| Compound | Case | Functional | Remark | Result |
|---|---|---|---|---|
| bare Rh(111) | surface Rh atom (bonded to 9 Rh, and to O and C of the adsorbate; level with the adsorbate-free surface's top heavy atom) beside the adsorbed product of the step CoCp(CO)2 → Co(C5H5)(CO)* + CO*, coverage 1.01 per nm² | r²SCAN on r²SCAN+rVV10 geometries | the product may have lower forms | atoms-in-molecules (AIM) charge on Rh in the ground state 0.15 e; Bader charge of Rh with the core hole (hole charge included) 0.01 e |
| rhodium interstitial in amorphous HfO2 | defect charge +1, ensemble average over cells | r²SCAN | a learned potential made the glass | Bader charge of Rh at the start of migration 0.53 e; net magnetic moment (spin) before the hop 0 μB; dNN(Rh) in the initial state of migration 2.02 Å; glass strain energy at the initial minimum of the migration path 1.30 eV |